monoclinic hafnium oxide (P2_1/c, monoclinic), Ti_Hf, M_tot = 0 μ_B at q = 0, M_tot = 1 μ_B at q = -1 by DFT-r2SCAN (remark: from an extrapolated curve; such barriers missed their lab check, and real ones can be far lower) -> classical electron trapping barrier from configuration-coordinate potential energy curves, defect charge 0 before capture 0.04 eV